DFT results

## tetragonal CoPt (100) on an antifluorite Na$_{2}$Te (110) substrate, coincidence cell 2
r2SCAN+rVV10 results
shortest film–substrate distance: 2.67 Å
interface dipole Δ: 1.45 eV

## I4/mmm NbPd3(112) on F-43m BAs(110)
r2SCAN+rVV10 results
shortest film–substrate distance: 2.14 Å
interface dipole Δ: -0.00875 eV

## hexagonal WB$_{2}$ (0001) on a rhombohedral GeSb$_{2}$Te$_{4}$ (0001) substrate
r2SCAN+rVV10 results
shortest film–substrate distance: 2.67 Å
interface dipole Δ: 0.674 eV

## tetragonal Nb$_{5}$Si$_{3}$ (100) on a triclinic HfZrO$_{4}$ (001) [baddeleyite (001)] substrate
r2SCAN+rVV10 results
shortest film–substrate distance: 1.82 Å
interface dipole Δ: 0.350 eV

## cubic Laves phase PrMg$_{2}$ (111) on a hexagonal CaTa$_{4}$O$_{11}$ (11$\bar{2}$0) substrate
r2SCAN+rVV10 results
shortest film–substrate distance: 2.04 Å
interface dipole Δ: -1.31 eV

## P63/mmc CrSb(10-10) on Pnma Nd2S3(101)
r2SCAN+rVV10 results
shortest film–substrate distance: 2.56 Å
interface dipole Δ: 0.994 eV

## cementite-type Cr$_{3}$C (011) on a tetragonal Ba$_{4}$As$_{2}$O (001) substrate
r2SCAN+rVV10 results
shortest film–substrate distance: 2.49 Å
interface dipole Δ: 2.67 eV

## fcc Cu (100) on an orthorhombic CaSO$_{4}$ (010) substrate
r2SCAN+rVV10 results
shortest film–substrate distance: 2.24 Å
interface dipole Δ: 0.750 eV

## Fm-3m TaC(100) on P21/c As2S3(010)
r2SCAN+rVV10 results
shortest film–substrate distance: 2.58 Å
interface dipole Δ: -0.777 eV

## ReO3-type ScF$_{3}$ (110) on a trigonal SiO$_{2}$ (01$\bar{1}$1) substrate
r2SCAN+rVV10 results
shortest film–substrate distance: 1.61 Å

## hexagonal Ru (10$\bar{1}$0) on a trigonal BaZnO$_{2}$ (10$\bar{1}$0) substrate
r2SCAN+rVV10 results
shortest film–substrate distance: 1.93 Å
interface dipole Δ: 1.07 eV

## bcc Cs (110) on a rhombohedral TlBiS$_{2}$ (10$\bar{1}$4) substrate
r2SCAN+rVV10 results
shortest film–substrate distance: 3.26 Å
interface dipole Δ: -1.41 eV